DFT results

crystal  system  theory  final-state Si–Si bond length for the shorter of the two newly formed bonds [Å]  larger of the two new Si–Si bond distances in the product structure [Å]
otherwise H-covered Si(001)-2×1  reaction Si4H10(g) → Si2H5* + Si2H5* (dissociative adsorption) at the two atoms of one dimer (bare Si and bare Si), 2.36 nm² cell  r2SCAN+rVV10  2.34  2.36